First-principles data

When BaMgO2 in P4/mmm is calculated with HSE06, the V/N is 16.5 A^3/atom.

We ran BEEF-vdW on NiMnGe4 in P4/mmm and found that its V/N is 16.4 A^3/atom.